With r2SCAN+rVV10, we obtain for orthorhombic CaAg(001)/tetragonal SrTiN₂(001) (remark: this method failed a lab check: work of separation) an ideal work of separation (W_sep) of 0.93 J m⁻².